Relaxed structures from a DFT study of these cases:
- P on Si's site with added H near the interface of HfSiO4 on Si(001)
- P on Si's site near the interface of HfSiO4 on Si(001)

They can include metastable forms and reference structures, such as a clean host or a free molecule. Learned potentials proposed many of the starting structures, and made any amorphous part.

A periodic cell (H5Hf19O88PSi122, charge +1, net moment 1 μB), relaxed in r2SCAN:
235
Lattice="10.8885 0 0 0 10.8885 0 -1.2979 0.0441 32.6726" pbc="T T T"
O 9.243 1.436 0.141
O 1.203 3.942 0.062
O 3.595 6.822 0.074
Si 0.252 5.231 0.446
Si 4.828 5.778 0.43
Si 5.628 10.252 0.44
Si 8.102 2.509 0.625
Si 7.434 8.655 0.613
Si 10.35 0.354 0.682
Si 2.28 2.888 0.737
Si 2.551 7.932 0.719
Si 9.329 4.19 1.723
Si 6.48 1.244 1.758
Si 6.454 6.88 1.786
Si 3.844 9.536 1.848
Si 3.845 4.155 1.893
Si 9.19 9.574 1.872
Si 1.042 1.419 2.038
Si 1.104 6.732 2.053
Si 5.19 2.69 3.141
Si 7.888 5.495 3.079
Si 10.557 8.178 3.212
Si 2.466 10.891 3.222
Si 7.855 0.03 3.268
Si 10.579 2.853 3.28
Si 5.128 8.158 3.272
Si 2.506 5.433 3.374
Si 6.561 4.091 4.488
Si 3.805 1.391 4.567
Si 9.223 1.43 4.589
Si 9.19 6.823 4.556
Si 1.078 9.53 4.56
Si 6.502 9.54 4.614
Si 1.079 4.108 4.676
Si 3.823 6.833 4.684
Si 10.609 0.038 5.906
Si 7.876 2.772 5.942
Si 5.215 5.434 5.93
Si 10.573 5.494 5.949
Si 5.144 0.031 5.951
Si 2.442 2.714 5.972
Si 2.424 8.201 5.972
Si 7.863 8.173 5.957
Si 1.068 1.36 7.324
Si 6.517 1.398 7.295
Si 3.819 4.1 7.287
Si 9.236 4.116 7.321
Si 1.054 6.84 7.306
Si 6.527 6.804 7.335
Si 3.786 9.565 7.33
Si 9.249 9.559 7.275
Si 7.877 0.018 8.637
Si 2.433 5.463 8.626
Si 2.429 0.022 8.701
Si -0.292 2.741 8.673
Si 5.171 2.76 8.657
Si 7.889 5.462 8.704
Si -0.284 8.211 8.652
Si 5.147 8.181 8.676
Si 3.812 1.416 10.01
Si 9.21 1.374 10.018
Si 1.096 4.111 10.013
Si 3.762 6.817 10.02
Si 9.263 6.849 10.019
Si 6.529 9.547 10.028
Si 6.514 4.1 10.061
Si 1.064 9.539 10.052
Si 5.168 0.057 11.364
Si 7.843 2.699 11.414
Si 2.483 2.778 11.375
Si -0.266 5.484 11.356
Si 5.106 5.46 11.392
Si 2.399 8.139 11.419
Si 7.905 8.188 11.395
Si -0.324 10.898 11.371
Si 1.1 1.375 12.627
Si 9.241 4.113 12.657
Si 6.538 6.772 12.708
Si 3.765 9.594 12.673
Si 6.474 1.362 12.846
Si 3.816 4.113 12.822
Si 1.043 6.799 12.816
Si 9.229 9.559 12.798
H 6.274 9.31 13.113
Si -0.216 2.773 13.926
P 5.407 8.467 13.938
Si 2.418 0.042 14.034
Si 7.851 5.382 14.067
Si 5.144 2.753 14.24
Si 2.46 5.485 14.179
Si -0.331 8.175 14.159
Si 7.871 10.899 14.211
Si 9.323 1.484 15.296
Si 1.058 4.052 15.432
Si 9.086 6.827 15.431
Si 1.117 9.564 15.413
Si 3.661 1.395 15.506
Si 6.588 4.068 15.597
Si 3.805 6.867 15.557
Si 6.569 9.538 15.736
Si -0.152 0.208 16.612
Si -0.499 5.317 16.598
Si 5.613 5.909 16.672
Si 8.358 2.978 16.817
Si 2.706 8.552 16.831
Si 4.877 10.809 16.829
Si 2.007 2.449 16.902
Si 7.332 7.541 16.893
O 9.357 4.219 17.258
O 0.893 1.276 17.357
O 3.842 9.646 17.483
H 9.947 10.356 17.625
O 0.32 6.21 17.669
O 5.356 0.814 18.115
O 8.212 2.034 18.102
H 5.172 5.63 18.064
O 2.062 8.225 18.29
O 2.374 2.977 18.381
O 7.619 7.534 18.498
Hf 0.576 7.173 19.332
O 3.147 0.638 19.616
Si 4.779 0.998 19.616
O -0.313 0.447 19.842
O 9.901 8.568 19.774
Hf 8.837 1.715 19.975
Hf 1.518 2.104 20.015
O 9.809 5.886 20.006
Hf 3.189 9.423 19.96
O 4.156 7.736 20.068
O 5.087 2.448 20.228
O -0.113 3.264 20.153
O 4.343 5.048 20.246
O 7.5 0.385 20.304
O 1.953 6.251 20.316
O 8.322 3.636 20.439
Hf 8.232 7.286 20.383
O 1.257 9.197 20.367
Si -0.241 9.84 20.523
O 5.193 10.537 20.484
Si 9.709 4.389 20.724
Si 3.525 6.373 20.728
Si 4.251 3.625 21.015
O 2.708 3.181 21.104
O 7.592 8.987 21.279
Si 6.616 10.362 21.456
O 7.041 6.224 21.659
O 1.389 0.948 21.894
O 9.331 1.661 22.106
O 3.165 9.764 22.071
O -0.638 9.908 22.082
O 9.949 4.731 22.297
O 3.631 6.585 22.306
O 9.294 7.36 22.34
O 4.91 3.883 22.505
O 5.732 9.245 22.617
Si 2.666 0.304 22.737
O 6.913 0.575 22.659
O 3.838 1.358 22.919
Si 8.022 1.671 23.13
Si 9.662 6.038 23.224
Hf 7.348 8.005 23.211
Hf -0.185 0.393 23.335
Hf 6.555 5.034 23.347
O 7.352 3.119 23.373
Hf 4.14 8.184 23.353
O 5.739 6.966 23.918
O 2.088 7.995 24.029
O 8.25 5.915 24.059
O 1.849 10.91 24.119
Hf 4.565 2.687 24.212
O 0.048 6.189 24.177
O 8.909 0.999 24.356
O 7.84 9.152 24.663
Si 1.347 6.819 24.885
O 5.673 1.31 25.019
O -0.235 10.019 24.964
O 5.619 4.383 25.168
O 2.445 5.662 25.21
O 3.977 9.219 25.175
O 3.001 3.11 25.336
Hf 1.749 9.43 25.744
Hf 8.862 10.324 25.813
Si 2.521 4.39 26.212
O 0.966 7.675 26.207
Si 5.91 1.102 26.584
Si 4.534 9.273 26.701
O 7.447 0.687 26.92
O 1.061 4.284 26.933
O -1.055 1.176 26.95
O 5.659 8.169 27.072
O 5.062 10.736 27.091
Hf 5.709 4.428 27.223
O 1.198 10.621 27.234
O 5.623 2.5 27.305
O 3.583 4.612 27.448
O 8.975 9.167 27.409
O 3.161 9.102 27.527
O 7.625 4.723 27.738
Si 0.207 0.78 27.825
O 1.134 2.02 28.393
O 5.183 6.149 28.647
Si 5.799 7.655 28.631
Hf 8.404 1.107 28.684
Hf 0.598 4.099 28.781
O 9.567 3.213 28.887
Si 8.469 8.894 28.912
Si 8.646 4.607 28.989
O 7.382 7.68 29.012
O 3.543 0.849 29.058
O -0.922 5.618 29.059
O -0.594 0.314 29.191
O 5.252 3.815 29.541
O 7.837 10.273 29.467
Si 2.315 1.7 29.574
O 1.62 5.721 29.639
O 4.903 8.573 29.593
Hf 3.676 5.05 29.698
Hf 3.344 9.783 29.665
O 7.171 2.08 29.792
O -1.087 8.516 29.824
O 2.409 3.312 29.894
O 1.613 8.774 29.926
O 7.723 4.559 30.332
Si 6.547 3.409 30.43
Hf 0.178 7.023 30.391
O 1.582 0.669 30.602
Hf 0.195 10.105 30.738
O 3.981 5.39 31.589
O 3.845 10.268 31.566
O -0.95 6.107 31.72
H 6.562 8.294 31.918
O 6.108 3.202 31.965
O -1.041 10.799 32.045
O 0.403 8.432 32.06
H 1.686 2.224 32.323

A periodic cell (H5Hf19O88PSi122, charge +1, net moment 1 μB), relaxed in r2SCAN:
235
Lattice="10.8885 0 0 0 10.8885 0 -1.2979 0.0441 32.6726" pbc="T T T"
O 9.247 1.432 0.134
O 1.208 3.937 0.056
O 3.599 6.817 0.07
Si 0.256 5.225 0.445
Si 4.832 5.774 0.43
Si 5.634 10.246 0.439
Si 8.106 2.504 0.623
Si 7.438 8.649 0.61
Si 10.353 0.351 0.679
Si 2.284 2.883 0.733
Si 2.556 7.927 0.717
Si 9.333 4.183 1.721
Si 6.487 1.239 1.755
Si 6.458 6.873 1.784
Si 3.85 9.528 1.846
Si 3.85 4.148 1.889
Si 9.196 9.568 1.866
Si 1.047 1.413 2.034
Si 1.11 6.725 2.05
Si 5.196 2.684 3.136
Si 7.894 5.489 3.075
Si 10.564 8.172 3.206
Si 2.472 10.884 3.216
Si 7.863 0.025 3.263
Si 10.584 2.846 3.276
Si 5.131 8.148 3.271
Si 2.512 5.425 3.37
Si 6.568 4.084 4.482
Si 9.197 6.818 4.549
Si 3.813 1.383 4.561
Si 9.231 1.422 4.587
Si 1.087 9.522 4.554
Si 6.509 9.533 4.602
Si 1.086 4.101 4.669
Si 3.827 6.82 4.685
Si 5.154 0.021 5.939
Si 10.621 0.029 5.901
Si 7.883 2.766 5.937
Si 5.221 5.419 5.929
Si 10.58 5.488 5.94
Si 7.871 8.171 5.945
Si 2.449 2.706 5.962
Si 2.426 8.191 5.971
Si 1.083 1.353 7.317
Si 6.527 1.386 7.283
Si 3.827 4.08 7.287
Si 9.246 4.112 7.312
Si 1.053 6.83 7.306
Si 6.535 6.801 7.318
Si 9.26 9.549 7.266
Si 3.798 9.555 7.318
Si 7.897 0.016 8.623
Si 2.441 5.452 8.619
Si 2.445 0.011 8.69
Si -0.278 2.737 8.661
Si 5.175 2.726 8.656
Si 7.896 5.463 8.685
Si -0.29 8.198 8.657
Si 5.157 8.172 8.665
Si 3.828 1.375 10.03
Si 9.227 1.376 10.007
Si 1.107 4.102 10.008
Si 6.517 4.096 10.019
Si 3.767 6.81 10.009
Si 9.249 6.841 10.032
Si 1.078 9.529 10.03
Si 6.548 9.543 10.003
Si -0.291 10.898 11.348
Si 5.212 0.015 11.381
Si 7.856 2.728 11.375
Si 2.494 2.762 11.373
Si 5.114 5.436 11.358
Si -0.255 5.48 11.354
Si 2.418 8.152 11.405
Si 7.888 8.195 11.403
Si 1.13 1.353 12.635
Si 9.256 4.111 12.653
Si 6.504 6.761 12.695
Si 3.844 9.515 12.702
Si 6.515 1.385 12.793
Si 3.83 4.099 12.813
Si 1.063 6.799 12.802
Si 9.273 9.55 12.759
Si -0.211 2.752 13.922
Si 2.482 0.021 14.037
P 5.157 8.115 14.024
Si 7.921 0.03 14.1
Si 7.851 5.395 14.051
Si 5.16 2.734 14.23
Si 2.462 5.471 14.171
Si -0.309 8.177 14.156
H 5.325 10.569 14.509
Si 9.321 1.464 15.298
Si 1.026 4.079 15.419
Si 9.056 6.87 15.418
Si 1.14 9.575 15.411
Si 6.302 9.702 15.371
Si 3.639 1.44 15.533
Si 3.86 6.889 15.497
Si 6.59 4.069 15.578
Si -0.141 0.208 16.613
Si -0.542 5.339 16.59
Si 5.581 5.863 16.699
Si 8.346 2.971 16.805
Si 2.733 8.565 16.827
Si 1.975 2.492 16.91
Si 7.279 7.513 16.912
Si 4.846 10.87 16.889
O 9.339 4.221 17.243
O 0.884 1.295 17.359
O 3.835 9.674 17.533
H 9.977 10.339 17.628
O 0.287 6.213 17.665
O 8.204 2.041 18.102
H 5.096 5.538 18.062
O 5.364 0.839 18.173
O 2.096 8.161 18.265
O 2.347 3.006 18.392
O 7.592 7.528 18.507
Hf 0.574 7.183 19.32
O 3.144 0.664 19.646
Si 4.775 1.02 19.668
O -0.331 0.462 19.841
O 9.896 8.571 19.774
Hf 8.821 1.726 19.978
Hf 1.508 2.121 20.027
O 9.801 5.896 20.012
Hf 3.2 9.435 19.957
O 4.149 7.744 20.097
O -0.126 3.275 20.163
O 7.483 0.397 20.318
O 5.086 2.469 20.274
O 4.329 5.061 20.265
O 1.934 6.264 20.33
O 1.256 9.226 20.305
O 8.31 3.646 20.445
Hf 8.228 7.29 20.399
Si -0.246 9.853 20.509
O 5.182 10.546 20.515
Si 9.697 4.399 20.731
Si 3.506 6.382 20.747
Si 4.236 3.645 21.044
O 2.692 3.199 21.123
O 7.589 8.995 21.291
Si 6.612 10.367 21.474
O 7.038 6.229 21.669
O 1.381 0.96 21.901
O 9.324 1.66 22.108
O 3.147 9.767 22.07
O -0.618 9.905 22.074
O 9.935 4.739 22.306
O 3.606 6.584 22.326
O 9.287 7.368 22.351
O 4.893 3.902 22.532
O 5.725 9.248 22.628
Si 2.659 0.31 22.739
O 6.911 0.575 22.678
O 3.834 1.362 22.923
Si 8.021 1.675 23.138
Si 9.655 6.045 23.234
Hf 7.34 8.008 23.224
Hf -0.187 0.392 23.336
O 7.349 3.123 23.377
Hf 6.551 5.036 23.363
Hf 4.129 8.187 23.358
O 5.728 6.968 23.924
O 2.079 8 24.037
O 8.244 5.925 24.071
O 1.846 10.914 24.123
Hf 4.557 2.688 24.226
O 0.043 6.192 24.185
O 8.912 1.005 24.362
O 7.833 9.159 24.671
Si 1.341 6.822 24.893
O 5.669 1.31 25.026
O -0.239 10.018 24.964
O 5.618 4.382 25.179
O 2.44 5.665 25.216
O 3.973 9.221 25.177
O 2.993 3.112 25.345
Hf 1.746 9.431 25.748
Hf 8.863 10.329 25.818
Si 2.516 4.395 26.22
O 0.961 7.678 26.215
Si 5.908 1.101 26.59
Si 4.533 9.271 26.703
O 7.446 0.691 26.925
O 1.056 4.288 26.939
O -1.055 1.179 26.955
O 5.657 8.165 27.071
O 5.064 10.732 27.094
Hf 5.707 4.427 27.235
O 1.197 10.625 27.236
O 5.614 2.498 27.31
O 8.976 9.17 27.412
O 3.58 4.616 27.454
O 3.159 9.102 27.528
O 7.625 4.719 27.743
Si 0.207 0.783 27.829
O 1.136 2.022 28.395
Si 5.801 7.655 28.631
Hf 8.405 1.106 28.689
O 5.184 6.149 28.651
Hf 0.597 4.098 28.788
O 9.567 3.211 28.895
Si 8.47 8.895 28.914
Si 8.646 4.606 28.994
O 7.384 7.68 29.01
O 3.546 0.851 29.057
O -0.923 5.617 29.062
O -0.592 0.314 29.194
O 5.252 3.816 29.54
O 7.838 10.273 29.471
Si 2.318 1.701 29.575
O 1.62 5.721 29.643
O 4.906 8.576 29.59
Hf 3.675 5.052 29.701
Hf 3.347 9.786 29.667
O 7.168 2.081 29.791
O -1.085 8.516 29.825
O 2.41 3.312 29.897
O 1.617 8.773 29.926
O 7.723 4.559 30.337
Si 6.546 3.409 30.432
Hf 0.179 7.022 30.394
O 1.587 0.666 30.6
Hf 0.2 10.103 30.738
O 3.987 5.387 31.589
O 3.85 10.266 31.565
O -0.948 6.104 31.72
H 6.564 8.286 31.915
O 6.107 3.2 31.965
O -1.037 10.796 32.042
O 0.406 8.429 32.06
H 1.691 2.218 32.319

A periodic cell (H5Hf19O88PSi122, charge +1, net moment 1 μB), relaxed in r2SCAN:
235
Lattice="10.8885 0 0 0 10.8885 0 -1.2979 0.0441 32.6726" pbc="T T T"
O 9.245 1.432 0.142
O 1.202 3.936 0.065
O 3.595 6.818 0.076
Si 0.252 5.227 0.449
Si 4.829 5.774 0.431
Si 5.629 10.246 0.444
Si 8.104 2.506 0.627
Si 7.433 8.651 0.617
Si 10.35 0.35 0.685
Si 2.28 2.884 0.742
Si 2.552 7.928 0.721
Si 9.33 4.184 1.728
Si 6.482 1.24 1.76
Si 6.452 6.876 1.79
Si 3.845 4.151 1.896
Si 3.846 9.529 1.854
Si 9.19 9.57 1.874
Si 1.042 1.415 2.042
Si 1.105 6.727 2.056
Si 5.19 2.685 3.142
Si 7.889 5.492 3.082
Si 10.557 8.173 3.213
Si 2.468 10.886 3.224
Si 7.858 0.026 3.273
Si 10.58 2.848 3.287
Si 5.127 8.15 3.282
Si 2.506 5.427 3.379
Si 6.563 4.086 4.486
Si 3.805 1.388 4.57
Si 9.227 1.424 4.598
Si 9.19 6.82 4.559
Si 1.079 9.523 4.559
Si 6.502 9.538 4.618
Si 1.08 4.104 4.683
Si 3.821 6.822 4.697
Si 10.62 0.031 5.913
Si 7.878 2.774 5.943
Si 5.216 5.416 5.938
Si 5.144 0.03 5.954
Si 2.443 2.708 5.98
Si 10.573 5.492 5.956
Si 2.415 8.193 5.978
Si 7.865 8.171 5.96
Si 1.077 1.357 7.339
Si 6.514 1.408 7.292
Si 3.817 4.085 7.306
Si 9.236 4.116 7.327
Si 1.044 6.838 7.322
Si 6.531 6.793 7.33
Si 3.778 9.563 7.323
Si 9.259 9.551 7.276
Si 7.891 0.037 8.613
Si 2.431 5.459 8.636
Si 2.44 0.012 8.72
Si -0.29 2.739 8.68
Si 5.171 2.742 8.689
Si 7.89 5.461 8.711
Si -0.297 8.203 8.679
Si 5.131 8.165 8.652
Si 6.559 9.519 9.947
Si 3.834 1.376 10.05
Si 9.207 1.379 10.027
Si 1.107 4.096 10.021
Si 3.757 6.819 10.028
Si 6.509 4.114 10.069
Si 9.253 6.832 10.053
Si 1.062 9.537 10.063
Si -0.323 0.016 11.374
Si 7.844 2.725 11.416
Si 2.497 2.761 11.39
Si -0.256 5.472 11.369
Si 5.11 5.483 11.406
Si 2.398 8.145 11.43
Si 7.878 8.209 11.397
Si 5.279 10.83 11.486
H 6.312 9.837 12.271
Si 1.085 1.387 12.639
Si 9.224 4.139 12.675
Si 6.471 6.858 12.749
Si 3.771 9.547 12.744
Si 3.805 4.135 12.825
Si 1.033 6.81 12.825
Si 9.211 9.578 12.786
Si 6.481 1.433 12.876
Si -0.25 2.771 13.943
Si 2.406 0.049 14.041
Si 7.819 5.431 14.065
P 5.134 8.252 14.133
Si 2.446 5.492 14.188
Si -0.353 8.19 14.159
Si 7.831 10.897 14.188
Si 5.124 2.792 14.257
Si 9.299 1.456 15.316
Si 1.045 4.053 15.435
Si 9.078 6.838 15.444
Si 1.106 9.567 15.42
Si 3.649 1.408 15.51
Si 3.855 6.899 15.526
Si 6.584 4.09 15.601
Si 6.492 9.499 15.649
Si -0.156 0.205 16.631
Si -0.509 5.317 16.599
Si 5.607 5.899 16.714
Si 8.346 2.978 16.817
Si 2.709 8.554 16.827
Si 4.866 10.811 16.815
Si 1.996 2.456 16.906
Si 7.312 7.55 16.894
O 9.346 4.218 17.255
O 0.887 1.281 17.371
O 3.83 9.656 17.487
H 9.952 10.348 17.647
O 0.313 6.204 17.672
O 5.366 0.801 18.105
O 8.191 2.046 18.111
H 5.15 5.593 18.091
O 2.075 8.191 18.279
O 2.367 2.99 18.381
O 7.601 7.582 18.5
Hf 0.575 7.176 19.329
O 3.149 0.645 19.606
Si 4.783 1 19.604
O -0.322 0.457 19.843
O 9.902 8.572 19.774
Hf 8.83 1.725 19.977
Hf 1.513 2.107 20.009
O 9.799 5.894 20.001
Hf 3.197 9.429 19.956
O 4.151 7.737 20.077
O 5.088 2.453 20.214
O -0.118 3.272 20.151
O 4.333 5.05 20.246
O 7.491 0.395 20.307
O 1.943 6.257 20.33
O 1.259 9.215 20.337
O 8.317 3.645 20.446
Hf 8.227 7.3 20.379
Si -0.241 9.849 20.516
O 5.19 10.541 20.481
Si 9.706 4.398 20.722
Si 3.518 6.375 20.736
Si 4.249 3.624 21.009
O 2.707 3.177 21.102
O 7.594 8.999 21.284
Si 6.612 10.369 21.458
O 7.037 6.234 21.655
O 1.388 0.952 21.891
O 9.328 1.662 22.107
O 3.159 9.766 22.065
O -0.627 9.909 22.078
O 9.951 4.741 22.294
O 3.629 6.58 22.314
O 9.291 7.367 22.339
O 4.913 3.881 22.498
O 5.728 9.249 22.615
Si 2.664 0.307 22.732
O 6.909 0.58 22.663
O 3.839 1.357 22.917
Si 8.02 1.675 23.133
Si 9.66 6.045 23.221
Hf 7.347 8.01 23.21
Hf -0.185 0.395 23.333
Hf 6.553 5.039 23.342
O 7.351 3.122 23.375
Hf 4.138 8.186 23.352
O 5.738 6.97 23.917
O 2.086 7.998 24.027
O 8.247 5.919 24.054
O 1.849 10.912 24.116
Hf 4.568 2.688 24.208
O 0.045 6.196 24.178
O 8.909 1 24.357
O 7.838 9.156 24.664
Si 1.345 6.822 24.885
O 5.675 1.313 25.019
O -0.235 10.021 24.962
O 5.619 4.387 25.165
O 2.442 5.664 25.209
O 3.976 9.219 25.175
O 3.004 3.113 25.332
Hf 1.748 9.432 25.742
Hf 8.863 10.326 25.813
Si 2.522 4.391 26.21
O 0.967 7.678 26.207
Si 5.91 1.105 26.584
Si 4.534 9.275 26.702
O 7.447 0.687 26.921
O 1.063 4.282 26.933
O -1.054 1.177 26.952
O 5.659 8.171 27.073
O 5.061 10.738 27.089
Hf 5.71 4.43 27.22
O 1.199 10.623 27.233
O 5.624 2.502 27.305
O 3.584 4.613 27.447
O 8.977 9.168 27.409
O 3.162 9.103 27.529
O 7.625 4.724 27.738
Si 0.208 0.78 27.826
O 1.135 2.019 28.395
O 5.185 6.149 28.646
Si 5.801 7.654 28.631
Hf 8.405 1.105 28.684
Hf 0.599 4.098 28.78
O 9.568 3.213 28.887
Si 8.471 8.893 28.912
Si 8.647 4.607 28.989
O 7.384 7.68 29.011
O 3.544 0.848 29.062
O -0.922 5.617 29.06
O -0.592 0.312 29.192
O 5.252 3.814 29.543
O 7.839 10.272 29.468
Si 2.315 1.699 29.576
O 1.62 5.72 29.64
O 4.905 8.572 29.594
Hf 3.678 5.049 29.699
Hf 3.346 9.781 29.667
O 7.172 2.079 29.792
O -1.086 8.515 29.825
O 2.41 3.312 29.895
O 1.614 8.773 29.927
O 7.724 4.558 30.333
Si 6.548 3.408 30.431
Hf 0.179 7.02 30.393
O 1.581 0.669 30.605
Hf 0.197 10.103 30.739
O 3.981 5.388 31.59
O 3.844 10.263 31.57
O -0.947 6.103 31.722
H 6.56 8.286 31.923
O 6.111 3.201 31.967
O -1.04 10.794 32.048
O 0.405 8.429 32.063
H 1.686 2.221 32.327

A periodic cell (H5Hf19O88PSi122, charge +2), relaxed in r2SCAN:
235
Lattice="10.8885 0 0 0 10.8885 0 -1.2979 0.0441 32.6726" pbc="T T T"
O 1.2 3.949 0.049
O 9.239 1.446 0.132
O 3.595 6.826 0.064
Si 0.25 5.238 0.439
Si 4.828 5.786 0.432
Si 5.634 10.26 0.442
Si 8.099 2.517 0.621
Si 7.434 8.662 0.604
Si 10.347 0.366 0.672
Si 2.277 2.896 0.725
Si 2.555 7.937 0.718
Si 6.479 1.254 1.75
Si 9.326 4.199 1.712
Si 6.452 6.891 1.779
Si 3.845 9.543 1.841
Si 3.841 4.161 1.883
Si 9.191 9.582 1.857
Si 1.039 1.429 2.027
Si 1.103 6.737 2.045
Si 5.187 2.699 3.126
Si 7.886 5.504 3.064
Si 2.464 0.011 3.206
Si 10.557 8.187 3.195
Si 7.857 0.041 3.251
Si 10.576 2.863 3.265
Si 5.124 8.165 3.264
Si 2.504 5.439 3.362
Si 3.803 1.4 4.547
Si 6.558 4.101 4.468
Si 9.186 6.835 4.535
Si 1.077 9.539 4.54
Si 9.221 1.44 4.573
Si 6.499 9.555 4.588
Si 1.075 4.118 4.656
Si 3.817 6.838 4.673
Si 5.144 0.042 5.925
Si 10.61 0.047 5.884
Si 2.438 2.724 5.945
Si 7.871 2.784 5.92
Si 5.211 5.437 5.914
Si 10.569 5.506 5.924
Si 7.859 8.193 5.925
Si 2.415 8.209 5.956
Si 9.244 9.57 7.244
Si 1.071 1.374 7.296
Si 6.512 1.41 7.267
Si 3.811 4.101 7.269
Si 9.233 4.131 7.293
Si 1.04 6.849 7.288
Si 6.522 6.826 7.295
Si 3.787 9.575 7.298
Si 7.882 0.038 8.601
Si -0.289 2.756 8.639
Si 5.16 2.753 8.639
Si 2.423 5.47 8.6
Si -0.307 8.219 8.631
Si 5.141 8.19 8.644
Si 2.434 0.032 8.664
Si 7.885 5.493 8.657
Si 3.81 1.4 10.005
Si 9.211 1.4 9.98
Si 1.089 4.121 9.99
Si 6.498 4.143 9.988
Si 3.744 6.833 9.986
Si 9.239 6.86 10.009
Si 1.057 9.556 9.995
Si 6.532 9.563 9.976
Si -0.301 0.035 11.317
Si 5.192 0.034 11.349
Si 7.844 2.776 11.326
Si -0.271 5.5 11.341
Si 5.091 5.47 11.344
Si 2.476 2.781 11.352
Si 2.382 8.173 11.369
Si 7.875 8.216 11.372
Si 1.108 1.379 12.616
Si 9.238 4.13 12.638
Si 6.507 1.436 12.723
Si 6.488 6.799 12.673
Si 3.793 9.541 12.655
Si 9.268 9.562 12.717
Si 3.811 4.118 12.79
Si 1.05 6.815 12.788
Si -0.228 2.775 13.911
Si 2.447 0.038 14.019
Si 7.946 0.097 14.011
Si 7.806 5.399 14.03
P 5.128 8.162 13.998
Si -0.304 8.216 14.14
Si 5.129 2.734 14.198
Si 2.458 5.492 14.159
H 5.211 10.77 14.287
Si 6.147 9.933 15.117
Si 9.318 1.475 15.287
Si 1.017 4.097 15.407
Si 9.056 6.864 15.362
Si 1.136 9.586 15.417
Si 3.596 1.464 15.524
Si 3.86 6.916 15.481
Si 6.576 4.026 15.56
Si -0.162 0.207 16.61
Si -0.562 5.327 16.6
Si 5.488 5.754 16.711
Si 8.335 2.945 16.817
Si 2.721 8.555 16.829
Si 1.942 2.503 16.921
Si 4.796 10.868 16.876
Si 7.402 7.081 17.031
O 9.3 4.224 17.24
O 0.85 1.309 17.345
O 3.839 9.649 17.509
H 9.947 10.342 17.62
O 0.224 6.228 17.669
O 8.214 2.022 18.115
H 4.958 5.406 18.051
O 5.389 0.787 18.154
O 2.083 8.127 18.247
O 2.34 2.995 18.398
O 7.669 7.307 18.573
Hf 0.599 7.16 19.341
O 3.18 0.638 19.635
Si 4.813 0.989 19.662
O -0.308 0.428 19.847
O 9.918 8.539 19.801
Hf 8.848 1.69 19.998
Hf 3.234 9.422 20.029
Hf 1.547 2.101 20.064
O 9.867 5.859 20.083
O 4.175 7.72 20.054
O -0.084 3.242 20.215
O 7.51 0.356 20.33
O 5.126 2.441 20.26
O 4.386 5.036 20.273
O 1.983 6.225 20.306
O 1.283 9.191 20.317
O 8.35 3.618 20.46
Hf 8.294 7.233 20.518
Si -0.22 9.825 20.527
O 5.21 10.521 20.525
Si 3.55 6.361 20.732
Si 9.735 4.358 20.789
O 2.746 3.179 21.13
Si 4.292 3.62 21.055
O 7.616 8.958 21.328
Si 6.639 10.335 21.499
O 7.073 6.19 21.727
O 1.412 0.932 21.909
O 9.343 1.626 22.112
O 3.17 9.748 22.097
O -0.586 9.876 22.091
O 3.642 6.59 22.306
O 9.938 4.695 22.369
O 9.318 7.333 22.417
O 4.936 3.87 22.547
O 5.74 9.219 22.648
O 6.932 0.554 22.692
Si 2.683 0.296 22.767
O 3.86 1.344 22.93
Si 8.048 1.649 23.153
Si 9.675 6.003 23.304
Hf 7.348 7.987 23.286
Hf -0.164 0.361 23.361
O 7.393 3.101 23.4
Hf 6.579 4.992 23.425
Hf 4.152 8.155 23.4
O 5.74 6.945 23.969
O 8.262 5.904 24.135
O 2.103 7.976 24.058
O 1.864 10.902 24.144
O 0.073 6.155 24.233
Hf 4.556 2.67 24.255
O 8.942 0.983 24.372
O 7.83 9.164 24.703
Si 1.371 6.801 24.927
O 5.669 1.291 25.043
O -0.222 9.991 24.977
O 5.624 4.352 25.197
O 2.48 5.651 25.232
O 3.991 9.223 25.194
O 2.989 3.09 25.364
Hf 1.769 9.415 25.78
Hf 8.886 10.321 25.849
Si 2.526 4.379 26.239
O 0.991 7.66 26.244
Si 5.923 1.088 26.608
Si 4.551 9.264 26.722
O 7.466 0.689 26.931
O 1.06 4.293 26.945
O -1.04 1.173 26.957
O 5.666 8.15 27.082
O 5.09 10.717 27.124
O 1.206 10.62 27.247
O 5.628 2.485 27.324
Hf 5.714 4.413 27.274
O 8.986 9.151 27.425
O 3.587 4.597 27.472
O 3.168 9.098 27.534
Si 0.22 0.786 27.838
O 7.632 4.718 27.757
O 1.149 2.025 28.398
Si 5.807 7.65 28.647
Hf 8.416 1.113 28.702
O 5.185 6.147 28.665
Hf 0.605 4.101 28.796
O 9.576 3.211 28.903
Si 8.475 8.892 28.93
Si 8.657 4.607 29.006
O 7.388 7.678 29.03
O 3.554 0.853 29.059
O -0.912 5.618 29.069
O -0.583 0.32 29.2
O 5.265 3.819 29.535
O 7.846 10.276 29.474
Si 2.329 1.703 29.581
O 1.63 5.723 29.648
O 4.909 8.577 29.597
Hf 3.675 5.053 29.714
Hf 3.353 9.79 29.676
O 7.176 2.082 29.803
O -1.077 8.521 29.836
O 2.418 3.314 29.909
O 1.623 8.776 29.933
O 7.733 4.56 30.348
Si 6.553 3.413 30.437
Hf 0.189 7.03 30.398
O 1.596 0.669 30.605
Hf 0.206 10.11 30.746
O 3.992 5.39 31.599
O 3.853 10.277 31.568
O -0.951 6.12 31.718
H 6.557 8.3 31.909
O 6.097 3.21 31.966
O -1.04 10.813 32.037
O 0.403 8.441 32.066
H 1.684 2.229 32.314
